Simulation summary

Calculations on a two-dimensional structure of CrSCl [Pmmn, no. 59] (number of layers: 2) with hybrid DFT (HSE06) yield a largest spin moment on one atom of 2.839 μB. Calculations on Re3UO12 [Im-3m, no. 229] with hybrid DFT (HSE06) (remark: doubtful: it includes the strain energy of another functional's geometry) yield an energy of mixing from UO3 and ReO3 in the Pm-3m structure of 146.8 meV/atom. Calculations on the neutral point defect V_Au (site 1 of 2) in Au3Pd12Sb [P4/mmm, no. 123] (pure-element reservoirs, 32-atom supercell) with r²SCAN+D3(BJ)-ATM yield a formation energy of 1.80 eV. With rVV10, we obtain for the neutral point defect Ba_i in AgYBaS2Se [Cmcm, no. 63] (pure-element reservoirs, 36-atom supercell) (remark: doubtful: it includes the strain energy of another functional's geometry) a formation energy of 1.92 eV. With evGW@r²SCAN, we obtain for the point defect I_S (site 2 of 3) in gamma-Li3PS4 (1 out of 16) (remark: doubtful) a calculated widest gap near the Fermi level of 2.599 eV. Calculations on CdSiP2 [I-42d, no. 122] with DFT (r2SCAN) yield a density of 3.956 g/cm³, a mean distance to the nearest neighbour of 2.334 Å, a lattice constant a of 5.695 Å, a lattice constant c of 10.48 Å and a mean distance from Cd to its 4 nearest neighbours of 2.567 Å. Experiment gives it a density of 4 g/cm³ (chalcopyrite) and a = 5.678, c = 10.431 Å (chalcopyrite, 298 K). Calculations on a (1 0 0)-oriented CuAg4 surface [P4/nmm, no. 129] (film 5.7 angstroms in thickness) with HSE12 yield a calculated band gap of 0.00 eV. Calculations on Mg substituting for Zn in Zr2CoZn [P4/mmm] (1 in 8) with PET-OMat-S (machine-learned potential) yield a substitution energy of 0.97 eV. Calculations on the neutral point defect V_In in InPt4P [P4/mmm, no. 123] (periodic cell with 24 atoms) with DFT (r2SCAN) yield a mean outward shift of the defect site's first shell of neighbours of 0.001 Å and a largest shift of a host atom of 0.028 Å. With DFT (PBEsol), we obtain for Co3Mo [I4/mmm, no. 139] a density of states within about 0.4 eV of the Fermi level of 1.140 states/eV per atom, a spin polarisation near the Fermi level of -15.43 % and a largest spin moment on one atom of 0.957 μB. Calculations on the point defect Al_Si in V3C2Si [P63/mmc, no. 194] (1 out of 8) with mBEEF yield a density of states within about 0.4 eV of the Fermi level of 0.635 states/eV per atom. With DFT (r2SCAN), we obtain for a (1 1 0)-oriented Pd3Se surface [Cmcm, no. 63] (film 9.1 angstroms in thickness) a density of states within about 0.2 eV of the Fermi level of 0.598 states/eV per atom. With HSE12s, we obtain for a (0 0 1)-oriented NbBa2N3 surface [C2/c, no. 15] (film 19.7 angstroms in thickness) a calculated band gap of 2.82 eV. Calculations on Bi2SnCd [I-42d, no. 122] with PET-MAD-S 1.6 (machine-learned potential) yield a volume of 38.2 Å³ per atom. Calculations on the point defect Hg_Al (8-fold site) in Al2Co2Ir2MnHf [P-4m2, no. 115] (1 out of 8) with DFT (r2SCAN) yield a substitution energy of 3.42 eV. Calculations on the point defect Pt_Ag in AgCa2Si3 [Fmmm, no. 69] (1 out of 4) with DFT (r2SCAN) yield a substitution energy of -2.05 eV. Calculations on the (101) surface of Ca3Al2O6 [I4/mmm] (7.2 Å film) with hybrid DFT (HSE06) yield an electron affinity of 1.73 eV. With DFT (PBEsol), we obtain for the neutral point defect V_C (next to 1 Cr and 5 Ta) in CrTa5C6 [P-1, no. 2] (periodic cell with 36 atoms) a density of states within about 0.4 eV of the Fermi level of 0.369 states/eV per atom, a spin polarisation near the Fermi level of 8.44 %, a net spin moment of the cell of 4.614 μB and a largest spin moment on one atom of 1.703 μB. With DFT (r2SCAN), we obtain for a (110) film of Cs2CrF6 (about 13 Å thick, with Br for the outermost F) a magnetic moment of 0.24 μB per atom. With DFT (LDA), we obtain for the (11-20) surface of AgZnGa [P3m1] (7.3 Å film) a density of states within about 0.2 eV of the Fermi level of 0.395 states/eV per atom. Calculations on AlGa2InO6 [R-3, no. 148] with SevenNet-l3i5 (machine-learned potential) yield an elastic constant C44 of 62.87 GPa, a Poisson's ratio (Hill average) of 0.273, a longitudinal speed of sound in a polycrystal of 6.975 km/s, a transverse speed of sound in a polycrystal of 3.895 km/s and an elastic Debye temperature of 582.9 K. Calculations on the point defect Mg_In in L12 InPt3 [Pm-3m, no. 221] (1 out of 8) with r²SCAN+SOC yield a substitution energy of -0.71 eV. With hybrid DFT (HSE06), we obtain for a (0 1 0)-oriented ZrCaO3 surface [Cmcm, no. 63] (film 20.7 angstroms in thickness) a calculated band gap of 2.67 eV. With DFT (PBEsol), we obtain for a film, in (110) orientation, of BiIrTh (~7 Å thick, outermost Th replaced by La) a work function of 3.36 eV.